Calculated properties

C28H20N2O4 (C2/c, no. 15) (under an applied pressure of 3 GPa) was studied in DFT-LDA, where its calculated Eg equals 0.75 eV.
Within DFT-LDA, Mn2Co21B6 (Fm-3m) is found to have a near-Fermi-level density of states (DOS, window half-width ≈ 0.4 eV) of 1.334 states/eV per atom, a spin polarization near the Fermi level of -7.67 % and a largest single-site spin moment (m_max) of 1.917 μ_B.
Sc2TaCo (Imm2) was studied in r²SCAN+rVV10, where its volume per atom equals 18.0 Å³ per atom.
SrPdPO6 (P312) was studied in r²SCAN+rVV10 (remark: doubtful: the average over energy may be far from the value at the Fermi level itself, and can even change the other way), where its near-Fermi-level density of states (DOS, window half-width ≈ 0.2 eV) equals 0.578 states/eV per atom.
WIn6O12 (R-3, no. 148) (+3.6% strain applied along the [0001] axis) was studied in TPSS, where its calculated Eg equals 1.87 eV.
Within HSE06 hybrid DFT, SnTi3 (Pm-3m, no. 221) (ε_biax = +1.2% in the (110) plane) is found to have a calculated Eg of 0.00 eV.
Within DFT (PBEsol), IrFe3Hf4 (P4/mmm, no. 123) is found to have an elastic modulus C33 of 269.4 GPa, an elastic modulus C44 of 67.50 GPa, a largest single-site spin moment (m_max) of 0.569 μ_B, an isotropic Poisson ratio (VRH) of 0.352, a polycrystalline longitudinal sound velocity of 4.373 km s⁻¹ and a S-wave velocity of the polycrystalline material of 2.087 km s⁻¹.
Cu7Ag2 (Immm, no. 71) was studied in MACE-MPA-0 (machine-learned potential), where its shear modulus (VRH average) equals 31.70 GPa, its Young's modulus (Voigt–Reuss–Hill average) equals 86.90 GPa, its isotropic Poisson ratio (VRH) equals 0.371, its polycrystalline longitudinal sound velocity equals 4.128 km s⁻¹, its S-wave velocity of the polycrystalline material equals 1.871 km s⁻¹ and its Debye temperature from elastic wave velocities equals 264.0 K.